With ωB97X-D3(BJ), we obtain for the gas-phase silylation ZrF4 + SiHCl3 → Zr(SiCl3)F3 + HF a transition-state entropy at 298 K and 1 bar (relative to the separated reactants, singlet path, step 1 of 2) of -159.4 J/(mol K) and a zero-point contribution to the transition-state enthalpy (relative to the separated reactants, singlet path, step 1 of 2) of -4.2 kJ/mol.
With LAK on r2SCAN geometries, we obtain for an H atom (neighbours In at 1.79 Å (which has 5 O), Zn at 1.84 Å (3 O); nearest O at 2.46 and 2.52 Å) at an O vacancy with one H 3.0 Å away (charge -1; as H on metal; the missing O was bonded to 1 Ga and 2 Zn; the metals nearest to the vacant site are Ga at 1.6 Å, Zn at 1.7 Å, Zn at 2.0 Å, Zn at 3.0 Å and Zn at 3.2 Å) in amorphous In-Ga-Zn oxide (In:Ga:Zn = 5:1:3) (remark: such values missed their lab check, which had only other elements; a learned potential made the glass; it may ionize in a larger cell; metals trap two of the electrons, and in HSE06 such forms are almost never as stable as charge +1) a quadrupole coupling C_Q of ²H of 0.047 MHz and a field-gradient asymmetry η of 0.59.
With PBEsol ΔSCF on r2SCAN+rVV10 geometries, we obtain for a C atom (in CH3; bonded to 3 H, and to Ge of the surface) of the adsorbed product of the step Ge-H* + AlMe2(OiPr) → Ge-Me* + AlHMe(OiPr) on Ge(100)-(2×1), with one H on each dimer atom (coverage 0.78 per nm²) (remark: not checked against measurements; the product may have lower forms) a core-level C 1s binding-energy shift (relative to C bonded to 3 H and Al in gaseous AlMe2(OiPr)) of -1.00 eV.
With r²SCAN, we obtain for decohesion at a (100) layer of iridium atoms substituting for titanium in titanium nitride in No. 225 (2.79 Ir per nm² or 1 per 4 primitive cells of the plane, neutral cell, cut between atomic planes 2.12 Å apart, with Ti and N outermost on both sides) a traction (at a rigid opening of 0.25 Å) of 27.8 GPa, a traction (at a rigid opening of 0.34 Å) of 29.0 GPa, a traction (at a rigid opening of 0.45 Å) of 27.9 GPa, a traction (at a rigid opening of 0.65 Å) of 21.5 GPa, a traction (at a rigid opening of 0.9 Å) of 14.8 GPa and a traction (at a rigid opening of 1.4 Å) of 6.21 GPa.
With r²SCAN, we obtain for an interstitial B atom in dimolybdenum carbide in No. 60 (under 1 bar each of B2H6 and H2, if no compound forms) (remark: not checked against measurements) a log10 of the solubility in B atoms per host atom (100 °C) of -3.9.
With HSE06 on r2SCAN geometries, we obtain for an O atom (bonded to 1 In, 2 Ga and 1 Zn; 2.82 Å from the defect) at an O vacancy (charge +2; the missing O was bonded to 2 In and 1 Zn; nearest metals In at 2.3 Å, Zn at 2.6 Å, Zn at 2.8 Å, In at 2.9 Å and Zn at 3.2 Å) in amorphous In-Ga-Zn-O (In:Ga:Zn = 2:1:2) (remark: such values missed their lab check; a learned potential made the glass) a quadrupole coupling C_Q of ¹⁷O of 2.16 MHz.
Calculations on an O atom (bonded to 1 In and 3 Zn; 2.59 Å from the defect) at an O vacancy with one H 3.3 Å away (charge -1; as H on metal; the missing O was bonded to 2 In and 2 Zn; the metals nearest to the vacant site are In at 1.6 Å, Zn at 1.8 Å, Zn at 2.0 Å, Zn at 2.3 Å and Zn at 3.6 Å) in amorphous In-Ga-Zn-O (In:Ga:Zn = 5:1:6) with HSE06 on r2SCAN geometries (remark: such values missed their lab check; a learned potential made the glass; it may ionize in a larger cell; metals trap two of the electrons, and in HSE06 such forms are almost never as stable as charge +1) yield a quadrupole coupling C_Q of ¹⁷O of 2.51 MHz.
Calculations on an interstitial O atom in aluminum nitride (net spin 0 μB at charge 0 and 1 μB at charge -1) with HSE06 (remark: one charge is never the lowest (negative U)) yield a mass-weighted displacement ΔQ between the charge states (0/-1) of 4.52 amu^½ Å and a largest displacement of an atom between the charge states (0/-1) of 0.83 Å.
Calculations on an O atom (bonded to 2 In and 1 Ga; 3.78 Å from the defect) at interstitial H (charge +1; as a hydroxyl; nearest metals In at 2.5 Å, In at 2.5 Å, In at 2.8 Å, In at 3.0 Å and In at 3.3 Å) in amorphous In-Ga-Zn-O (In:Ga:Zn = 4:1:1) with LAK on r2SCAN geometries (remark: such values missed their lab check; a learned potential made the glass) yield a quadrupole coupling C_Q of ¹⁷O of 4.45 MHz.
Calculations on Zr replacing Ir in iridium monosilicide in No. 62 (rich limits set by the pure elements or spontaneous vacancies, ignoring other compounds) with optB86b-vdW on r2SCAN geometries (remark: not checked against measurements; may not be converged with the cell's size) yield a solution energy (Ir-rich, Zr from bulk Zr) of 0.30 eV and a solution energy (Si-rich, Zr from bulk Zr) of -1.00 eV.
With RPBE//rev-vdW-DF2, we obtain for SiF2I2(ads) → SiF2I(ads) + I(ads) on NiSi(010) (Ni/Si termination, b < a < c) (remark: not checked against measurements) a reaction energy (each species adsorbed separately) of -1.28 eV.
With r²SCAN, we obtain for B trapped at a vacancy in Hf in P63/mmc (B next to 6 Hf, including the vacancy's formation, B taken from α-rhombohedral B) (remark: not checked against measurements; a site further from the vacancy may bind it more) a solution energy (without zero-point energy) of 1.93 eV.